| formula | system | functional | remark | result |
|---|---|---|---|---|
| perovskite cell of 8 SrTiO3 units with 4 of its titanium atoms replaced by tin | one quasi-random cell, stress-free, space group Cc | DFT-PBEsol | not checked against measurements; its symmetry isn't settled | frequency of the lowest optical mode at Γ in the 40-atom cell without LO-TO splitting 22 cm^-1; highest optical phonon frequency at q = 0 (40-atom cell, no non-analytical correction) 782 cm^-1 |
| single WS2 sheet on a polar monolayer Al2Se3 substrate of the α-In2Se3 structure type | 2×2 WS2 on the tetrahedral side of a √3×√3 polar layer strained to match, 30° twist, P toward WS2 | HSE06 on r2SCAN+rVV10 geometries | not checked against measurements | calculated energy band gap 1.12 eV |
| the reaction AlH3Cl* → AlH2Cl* + H* on Ir(111) | - | rev-vdW-DF2 | this method puts whole depositions too far uphill; a bond is so stretched that an adsorbate may be little more than its pieces | Δ_rE for separately adsorbed species 0.02 eV |
| an isolated pair of neutral Tc and Sb atoms | lowest electronic state found, relative to the separate atoms | scalar-relativistic LDA | not checked against measurements | pair interaction energy at an interatomic distance of 0.35 Å 8506.5 eV; pair interaction energy at an interatomic distance of 0.4 Å 5840.6 eV; pair interaction energy at an interatomic distance of 0.45 Å 4196.3 eV; pair interaction energy at an interatomic distance of 0.5 Å 3117.1 eV; pair interaction energy at an interatomic distance of 0.6 Å 1785.0 eV; pair interaction energy at an interatomic distance of 0.7 Å 1024.1 eV |